1. 4H-SiC, interstitial C paired with Si-site Sc, 4H polytype, charge 0, spin 1/2, on the quasi-cubic site of Si, about Cs symmetry, nucleus: C with 4 Si at 1.87 to 1.89 Å, 3.01 Å from the atom with the most spin, mean of 2 alike: HSE06 principal ¹³C hyperfine coupling constant of smallest magnitude 13.0 MHz, principal ¹³C hyperfine coupling constant of intermediate magnitude 13.2 MHz, A(¹³C) principal value (largest in magnitude) 19.1 MHz, core contribution to A_iso(¹³C) -1.66 MHz